Within r2SCAN meta-GGA, monoclinic ZnCdF5 (space group C2/c, #15) is found to have a formation enthalpy of -2.13 eV atom⁻¹. Within r2SCAN meta-GGA, Cu7ZnAl4 (space group P-1) is found to have a stiffness coefficient c11 of 286 GPa, a stiffness coefficient c12 of 50.0 GPa, a stiffness coefficient c13 of 83.9 GPa, a stiffness coefficient c22 of 268 GPa, a stiffness coefficient c23 of 95.4 GPa and a stiffness coefficient c33 of 229 GPa. trigonal Mo2TbRbO8 (space group P-3m1, #164) was studied in HSE06 hybrid DFT (remark: 4f levels left out), where its theoretical min. direct gap equals 5.57 eV. tetragonal AuCo2Hf5 (space group I4/mcm, #140) was studied in r2SCAN meta-GGA, where its absorptive part of the interband relative permittivity at 0.5 eV equals 68, its absorptive part of the interband relative permittivity at 0.75 eV equals 47, its absorptive part of the interband relative permittivity at 1 eV equals 34, its absorptive part of the interband relative permittivity at 1.25 eV equals 30, its absorptive part of the interband relative permittivity at 1.5 eV equals 28 and its absorptive part of the interband relative permittivity at 2 eV equals 23. monoclinic W2Zr2C3 (space group C2/m, #12) was studied in r2SCAN meta-GGA, where its unscreened Drude plasma frequency ħω_p equals 4.27 eV, its minimum unscreened plasma energy over polarizations equals 3.82 eV, its ħω of the lowest plasmon equals 21.86 eV, its solar-weighted absorptance of an optically thick sample equals 47 %, its visible light transmittance of a 10 nm film equals 26 % and its bandwidth of hyperbolic dispersion equals 0.00 eV. Within r2SCAN meta-GGA, tetragonal VLi2KO4 (space group I-42m, #121) is found to have a CBM effective mass of 5.20 m0. Within r²SCAN+rVV10, triclinic C14H11N3O2 (space group P-1, #2) is found to have a stiffness coefficient c11 of 26.8 GPa, a stiffness coefficient c12 of 6.1 GPa, a stiffness coefficient c13 of 4.9 GPa, a stiffness coefficient c22 of 18.2 GPa, a stiffness coefficient c23 of 7.1 GPa and a stiffness coefficient c33 of 15.5 GPa. Within r2SCAN meta-GGA, tetragonal PdVTa (space group P4/nmm, #129) is found to have an unscreened Drude plasma frequency ħω_p of 4.68 eV, a minimum unscreened plasma energy over polarizations of 3.45 eV, a ħω of the lowest plasmon of 11.91 eV, a solar-weighted absorptance of an optically thick sample of 41 %, a visible light transmittance of a 10 nm film of 16 % and a bandwidth of hyperbolic dispersion of 0.00 eV. Y4GeSiTe2 (space group P2/m) was studied in r²SCAN+rVV10, where its stiffness coefficient c11 equals 121 GPa, its stiffness coefficient c12 equals 34.1 GPa, its stiffness coefficient c13 equals 43.1 GPa, its stiffness coefficient c22 equals 120 GPa, its stiffness coefficient c23 equals 43.0 GPa and its stiffness coefficient c33 equals 111 GPa. Within r²SCAN+U+rVV10, monoclinic Mn2CuTlCl6 (space group C2/c, #15) is found to have a theoretical energy gap of 2.80 eV. Within r²SCAN+U+rVV10, triclinic TiTl2NaCl6 (space group P-1, #2) is found to have an E_hull of 0.0 meV atom⁻¹, a density of 4.48 g/cm3 and a SOC-corrected formation energy of -1.636 eV atom⁻¹. Within r2SCAN meta-GGA, BaPt6Sb4 (space group I-42m) is found to have an EFG V_zz (Ba) of 15.8 ×10²¹ V/m², a η_Q(Ba) of 0.00, a magnitude of C_Q(Ba) of 90.2 MHz, a highest ν_NQR(Ba) of 45.1 MHz, an EFG V_zz (Sb) of -13.4 ×10²¹ V/m² and a η_Q(Sb) of 0.64. Within HSE06 hybrid DFT, monoclinic U2AcCs3Se6 (space group C2/m, #12) is found to have a theoretical min. direct gap of 1.09 eV. triclinic C22H16N2 (space group P-1, #2) was studied in r²SCAN+rVV10, where its CBM effective mass equals 2.00 m0. Within r2SCAN meta-GGA, rhombohedral AlZn17Sc (space group R3m, #160) is found to have a Bader volume averaged over Sc sites of 12.7 Å3, a Bader volume averaged over Zn sites of 15.1 Å3 and a Bader volume averaged over Al sites of 16.7 Å3. Within r2SCAN meta-GGA, La6UO12 (space group R-3) is found to have a La 5d orbital occupancy per atom of 1.1, a centroid of the occupied La 5d PDOS (E_VBM = 0) of -1.77 eV, a La 4f orbital occupancy per atom of 0.2, a centroid of the occupied La 4f PDOS (E_VBM = 0) of -0.82 eV, a U 6d orbital occupancy per atom of 1.7 and a centroid of the occupied U 6d PDOS (E_VBM = 0) of -3.01 eV.